Calculated properties

compound & case & theory & remark & result \\
\hline
Mn substituting for Ni at the Σ5 (210)[001] symmetric tilt grain boundary in fluorite NiSi2 & one solute atom per 1.30 nm² & DFT (PBEsol) & not checked against measurements & energy of the solute at its most stable segregation site minus that on a substitutional site in bulk NiSi$_2$ 0.11 eV \\
Sb on a Si site at the Si-terminated NiSi$_2$(111)/Ti-terminated TiN(111) coincidence interface & substituting on the most compressed Si site, one solute atom per 0.88 nm², matched at 7:12 surface cells, rotated by 10.9°, TiN strained by -2.8% and -2.8% & r2SCAN meta-GGA & not checked against measurements; an idealized interface, with no sites tried inside the TiN & energy of the segregated solute minus that of the solute on a substitutional site in bulk NiSi$_2$ -0.21 eV \\